Simulation summary

- AuIn5Te8 (C2), at 600 K: r²SCAN+rVV10 lattice component of thermal conductivity (κl) 0.43 W/(m·K), κ_lat without phonon-isotope scattering 0.44 W/(m·K), lattice thermal conductivity including grain-boundary scattering (100 nm grains) 0.37 W/(m·K), lattice contribution to the thermal diffusivity 0.37 mm²/s, CV/V 1.19 MJ/(m³ K), specific-heat-weighted anharmonic phonon linewidth in percent of frequency 6.1
- monoclinic TiPdMnSe4 (Cm, No. 8), T/K = 300: DFT-r2SCAN (remark: metallic, and in good metals electrons carry most of the heat; the lattice part leaves out scattering by electrons, so may be too high) lattice contribution to the thermal conductivity parallel to a 0.88 W/(m·K), lattice thermal conductivity κl in the b direction 1.4 W/(m·K), lattice thermal conductivity κl in the c direction 0.78 W/(m·K)
- monoclinic RuPS (P21/c, No. 14), T/K = 300: DFT-r2SCAN lattice component of thermal conductivity (κl) 39 W/(m·K), κ_lat without phonon-isotope scattering 42 W/(m·K), lattice thermal conductivity including grain-boundary scattering (100 nm grains) 19 W/(m·K), lattice contribution to the thermal diffusivity 17 mm²/s, CV/V 2.28 MJ/(m³ K), specific-heat-weighted anharmonic phonon linewidth in percent of frequency 0.24
- rhombohedral HgSrO2 (R-3m, No. 166), T/K = 600: DFT-r2SCAN lattice contribution to the thermal conductivity parallel to a 4.6 W/(m·K), lattice thermal conductivity κl in the b direction 4.6 W/(m·K), lattice thermal conductivity κl in the c direction 7.9 W/(m·K)
- InAlO2 (R-3m), at 600 K: DFT-r2SCAN (remark: These force constants put the top of the spectrum at 704 cm⁻¹, where frozen waves give 798, so the fit is doubtful; metallic, and in good metals electrons carry most of the heat; the lattice part leaves out scattering by electrons, so may be too high) lattice component of thermal conductivity (κl) 15 W/(m·K), κ_lat without phonon-isotope scattering 15 W/(m·K), lattice thermal conductivity including grain-boundary scattering (100 nm grains) 11 W/(m·K), lattice contribution to the thermal diffusivity 4.7 mm²/s, CV/V 3.26 MJ/(m³ K), specific-heat-weighted anharmonic phonon linewidth in percent of frequency 2.4
- orthorhombic TiCr2O5 (Cmcm, No. 63), T/K = 300: r²SCAN+U lattice contribution to the thermal conductivity parallel to a 31 W/(m·K), lattice thermal conductivity κl in the b direction 29 W/(m·K), lattice thermal conductivity κl in the c direction 32 W/(m·K)
- triclinic MnInB2O6 (P-1, No. 2), T/K = 300: r²SCAN+U lattice contribution to the thermal conductivity parallel to a 15 W/(m·K), lattice thermal conductivity κl in the b direction 12 W/(m·K), lattice thermal conductivity κl in the c direction 11 W/(m·K)
- triclinic Co3NiLa4O12 (P-1, No. 2), T/K = 600: r²SCAN+U lattice contribution to the thermal conductivity parallel to a 2.3 W/(m·K), lattice thermal conductivity κl in the b direction 2.3 W/(m·K), lattice thermal conductivity κl in the c direction 1.8 W/(m·K)
- α-vanadium(IV) oxide sulfate, T/K = 300: r²SCAN+U+rVV10 lattice component of thermal conductivity (κl) 14 W/(m·K), κ_lat without phonon-isotope scattering 14 W/(m·K), lattice thermal conductivity including grain-boundary scattering (100 nm grains) 9.3 W/(m·K), lattice contribution to the thermal diffusivity 5.7 mm²/s, CV/V 2.38 MJ/(m³ K), specific-heat-weighted anharmonic phonon linewidth in percent of frequency 0.98
- monoclinic MoGaO3 (C2/c, No. 15), T/K = 600: r²SCAN+U lattice contribution to the thermal conductivity parallel to a 6.9 W/(m·K), lattice thermal conductivity κl in the b direction 5.5 W/(m·K), lattice thermal conductivity κl in the c direction 7.8 W/(m·K)
- Mg2TeS (R3m), at 600 K: r²SCAN+rVV10 lattice contribution to the thermal conductivity parallel to a 5.6 W/(m·K), lattice thermal conductivity κl in the b direction 5.6 W/(m·K), lattice thermal conductivity κl in the c direction 3.6 W/(m·K)
- monoclinic Sc2CaSe4 (P2/m, No. 10), T/K = 600: r²SCAN+rVV10 lattice contribution to the thermal conductivity parallel to a 3.2 W/(m·K), lattice thermal conductivity κl in the b direction 3.8 W/(m·K), lattice thermal conductivity κl in the c direction 2.1 W/(m·K)
- MnThTe3 (Cmcm), at 300 K: r²SCAN+rVV10 lattice contribution to the thermal conductivity parallel to a 1.2 W/(m·K), lattice thermal conductivity κl in the b direction 0.71 W/(m·K), lattice thermal conductivity κl in the c direction 1.5 W/(m·K)
- BaCaS2 (R-3m), at 300 K: r²SCAN+rVV10 lattice component of thermal conductivity (κl) 5.0 W/(m·K), κ_lat without phonon-isotope scattering 5.0 W/(m·K), lattice thermal conductivity including grain-boundary scattering (100 nm grains) 3.4 W/(m·K), lattice contribution to the thermal diffusivity 3.5 mm²/s, CV/V 1.42 MJ/(m³ K), specific-heat-weighted anharmonic phonon linewidth in percent of frequency 1.6
- MgMn3Se4 (Pmn21), at 300 K: r²SCAN+rVV10 lattice contribution to the thermal conductivity parallel to a 7.3 W/(m·K), lattice thermal conductivity κl in the b direction 7.5 W/(m·K), lattice thermal conductivity κl in the c direction 8.1 W/(m·K)
- tetragonal ordered Mg0.5Hg0.5S (I-42d, No. 122), T/K = 300: DFT-r2SCAN lattice component of thermal conductivity (κl) 1.2 W/(m·K), κ_lat without phonon-isotope scattering 1.2 W/(m·K), lattice thermal conductivity including grain-boundary scattering (100 nm grains) 0.84 W/(m·K), lattice contribution to the thermal diffusivity 0.75 mm²/s, CV/V 1.55 MJ/(m³ K), specific-heat-weighted anharmonic phonon linewidth in percent of frequency 4.0